Computed values

Au$_3$SbBi$_2$ [Cmcm]
functional: DFT-r2SCAN
formation energy per atom: -0.01 eV/atom

Cr3NAs [I4/mcm], (100) surface, 5.3 Å film
functional: DFT (LDA)
remark: doubtful
magnetic moment: 0.80 Bohr magnetons per atom

LaGa$_6$Al [P4/mmm], Sn-on-Ga substitution (SnGa) (next to 2 Al and 3 Ga), 1 out of 24
functional: DFT-r2SCAN
ΔE$_{sub}$: 0.65 eV

Y3Zn2Al7 [R-3m], neutral Zn-on-Al antisite (6-fold site), 48-atom cell, from the pure elements
functional: DFT-r2SCAN
E$_{form}$: -0.02 eV

Nb$_4$WSi$_3$ [I4/mcm], (101) facet, 9.0 Å slab
functional: DFT-PBEsol
computed band-gap energy: 0.00 eV

Fe2Sb3 [R-3c], (10-11) surface, 5.2 Å film
functional: HISS
magnetic moment: 1.00 Bohr magnetons per atom

HfZr$_2$Se$_3$Te$_3$, Sb-on-Te substitution (SbTe) (site 3 of 3) in a sheet, 1 out of 9
functional: DFT-HSE06
remark: doubtful: it includes the strain energy of another functional's geometry
ΔE$_{sub}$: 1.70 eV

Mg2Au [Pnma], neutral Mg-on-Au antisite, 24-atom cell
functional: EV93
density of electronic states g(E) within roughly 0.4 eV on either side of the Fermi level: 0.337 states/eV per atom